r²SCAN predicts that a sheet of Mn2AsPS6 (+1.5% biaxial strain in its plane) has a highest spin magnetic moment among all atomic sites of 4.047 μB, a total energy per atom referenced to zero strain of 3.996 meV atom⁻¹ and a mean normal membrane stress (tension positive) of 1.264 N/m.